formula & case & functional & remark & result \\
\hline
InGaZnO4 with an amorphous structure & O atom (bonded to 1 Ga and 3 Zn; 3.41 Å from the defect) at interstitial H (charge +1; as a hydroxyl; nearest metals Zn at 2.3 Å, Ga at 2.4 Å, Zn at 2.8 Å, In at 3.0 Å and Ga at 3.1 Å) & r²SCAN & such values missed their lab check; a learned potential made the glass; the structure isn't a minimum in HSE06; includes a lasting rearrangement of the glass & C_Q(¹⁷O) 2.81 MHz; electric-field-gradient (EFG) asymmetry η 0.53 \\
amorphous indium gallium zinc oxide with an atomic ratio of In:Ga:Zn = 1:3:2 & O atom (bonded to 1 Ga and 2 Zn at 1.87 to 1.91 Å), defect-free quenched configuration #5 & r²SCAN & such values missed their lab check; a learned potential made the glass & C_Q(¹⁷O) 4.84 MHz; electric-field-gradient (EFG) asymmetry η 0.23 \\
amorphous indium gallium zinc oxide with an atomic ratio of In:Ga:Zn = 2:3:1 & O atom (bonded to 2 In and 1 Zn; 3.56 Å from the defect) at interstitial H (charge -1; as H on metal; nearest metals In at 1.8 Å, Ga at 1.8 Å, Zn at 2.8 Å, Ga at 3.0 Å and In at 3.1 Å) & HSE06 on r2SCAN geometries & such values missed their lab check; a learned potential made the glass; usually not the lowest form at this charge & C_Q(¹⁷O) 3.42 MHz \\
In2O3 with an amorphous structure & O atom (bonded to 4 In; 3.12 Å from the defect) at an O vacancy (charge 0; the missing O was bonded to 3 In; nearest metals In at 1.9 Å, In at 2.4 Å, In at 3.1 Å, In at 3.7 Å and In at 3.8 Å) & HSE06 on r2SCAN geometries & such values missed their lab check; a learned potential made the glass; the structure isn't a minimum in HSE06; it may ionize in a larger cell; includes a lasting rearrangement of the glass & C_Q(¹⁷O) -3.03 MHz \\
a-GaZnO (Ga:Zn = 1:1) & O atom (bonded to 4 Zn; 3.01 Å from the defect) at an O vacancy (charge 0; the missing O was bonded to 2 Ga and 1 Zn; nearest metals Zn at 1.6 Å, Ga at 1.6 Å, Ga at 2.7 Å, Zn at 3.7 Å and Ga at 3.7 Å) & r²SCAN & such values missed their lab check; a learned potential made the glass & C_Q(¹⁷O) 1.56 MHz; electric-field-gradient (EFG) asymmetry η 0.32 \\
amorphous indium gallium zinc oxide with an atomic ratio of In:Ga:Zn = 1:1:4 & O atom (bonded to 2 Ga and 1 Zn; 3.14 Å from the defect) at an O vacancy holding two H (charge +2; as one H on metal and a hydroxyl; the missing O was bonded to 1 In and 3 Zn; nearest metals Zn at 1.9 Å, Zn at 2.0 Å, Zn at 2.4 Å, In at 2.6 Å and Ga at 3.1 Å) & LAK on r2SCAN geometries & such values missed their lab check; a learned potential made the glass & C_Q(¹⁷O) 5.15 MHz \\
a-InZnO (In:Zn = 1:1) & O atom (bonded to 3 In and 1 Zn at 2.09 to 2.22 Å), defect-free quenched configuration #4 & LAK on r2SCAN geometries & such values missed their lab check; a learned potential made the glass & C_Q(¹⁷O) -1.93 MHz \\
amorphous In-Ga-Zn oxide (In:Ga:Zn = 2:1:1) & O atom (bonded to 2 In and 1 Ga; 2.93 Å from the defect) at an O vacancy holding one H (charge +1; as H on metal; the missing O was bonded to 3 In and 1 Ga; nearest metals In at 2.0 Å, Ga at 2.0 Å, In at 2.7 Å, In at 3.3 Å and Ga at 3.6 Å) & HSE06 on r2SCAN geometries & such values missed their lab check; a learned potential made the glass & C_Q(¹⁷O) 4.56 MHz \\